DFT results

formula, symmetry, system, functional, remark, result
Cd4ZnO5, R3m, at 2 GPa, HSE06, -, reflectance at 589 nm 15.68 %; RI at 589 nm 2.116; absorption index k at 589 nm 0.573; RI at 193 nm 1.856; absorption index k at 193 nm 0.520
V₂MoC₂, Cmc2₁, -, r²SCAN, -, reflectance at 589 nm 56.12 %; RI at 589 nm 3.281; absorption index k at 589 nm 3.403; RI at 193 nm 2.417; absorption index k at 193 nm 2.502
Rb₂GeBr₃Cl₂I, P1, Cm order with 40% unlike pairs, HSE06, -, reflectance at 589 nm 13.89 %; RI at 589 nm 2.180; absorption index k at 589 nm 0.120; RI at 193 nm 2.594; absorption index k at 193 nm 0.942
FePd₂Mn₅, I4/mmm, at 1.5 GPa, PBEsol, doubtful, reflectance at 589 nm 71.55 %; RI at 589 nm 3.127; absorption index k at 589 nm 5.189; RI at 193 nm 1.012; absorption index k at 193 nm 2.135
Mg₃YTe₄, Cmmm, -, optPBE-vdW, -, reflectance at 589 nm 25.02 %; RI at 589 nm 2.977; absorption index k at 589 nm 0.255; RI at 193 nm 1.154; absorption index k at 193 nm 2.100
Mn₃C, Pnma, -, r²SCAN, doubtful: two programs disagree under PBEsol, reflectance at 589 nm 65.09 %; absorption index k at 589 nm 4.539; absorption index k at 193 nm 2.569
Ti₂Zr₂O, P4/mmm, +1.6% biaxial strain in the (110) plane, PBEsol, -, reflectance at 589 nm 61.36 %; RI at 589 nm 3.106; absorption index k at 589 nm 3.910; RI at 193 nm 1.033; absorption index k at 193 nm 1.888
Mo₂Cu₃, P4/nmm, -, PBEsol, doubtful, reflectance at 589 nm 58.07 %; RI at 589 nm 3.108; absorption index k at 589 nm 3.575; absorption index k at 193 nm 2.349
Ag₅Al₆, Immm, -, r²SCAN, -, reflectance at 589 nm 74.68 %; RI at 589 nm 2.023; absorption index k at 589 nm 4.777; RI at 193 nm 0.810; absorption index k at 193 nm 1.496
Sc3SiN2, P63/mmc, at 6 GPa, r²SCAN, -, reflectance at 589 nm 49.00 %; RI at 589 nm 2.441; absorption index k at 589 nm 2.703; RI at 193 nm 2.071; absorption index k at 193 nm 1.793
Ba4Al2Ge2AsP, Pm, -, LDA, doubtful, reflectance at 589 nm 42.23 %; RI at 589 nm 3.151; absorption index k at 589 nm 2.141; RI at 193 nm 1.040
CrRhNi₂, F222, +1.2% biaxial strain in the (001) plane, r²SCAN, doubtful, reflectance at 589 nm 63.76 %; RI at 589 nm 2.942; absorption index k at 589 nm 4.115; RI at 193 nm 0.848; absorption index k at 193 nm 2.132
Cd₃N₂, P3̄m1, -, PBEsol, -, reflectance at 589 nm 40.59 %; RI at 589 nm 3.835; absorption index k at 589 nm 1.563; RI at 193 nm 2.092; absorption index k at 193 nm 1.565
In₃GaAs₃Sb, P4/mmm, -, PBEsol, -, reflectance at 589 nm 71.89 %; RI at 589 nm 3.743; absorption index k at 589 nm 5.547; RI at 193 nm 0.872; absorption index k at 193 nm 2.214
LaNi₂AsN, Cmcm, +1.5% shear strain between [001] and [010], r²SCAN, -, reflectance at 589 nm 45.13 %; RI at 589 nm 2.396; absorption index k at 589 nm 2.436; RI at 193 nm 2.088; absorption index k at 193 nm 1.345
Sc2C, P-3m1, -, LAK, -, reflectance at 589 nm 31.39 %; RI at 589 nm 2.854; absorption index k at 589 nm 1.336; RI at 193 nm 1.983; absorption index k at 193 nm 1.763